Simulation summary

PBEsol on r²SCAN+rVV10 geometries predicts that perovskite SrHfO3 with 1 Na for Sr and 1 F for O in 8 formula units (lowest arrangement found, stress-free, space group Pm, pseudocubic axes a ≤ b ≤ c) (remark: not checked against measurements) has a mean Born effective charge of F along a of -1.07 e, a mean Born effective charge of F along b of -2.65 e and a mean Born effective charge of F along c of -1.08 e.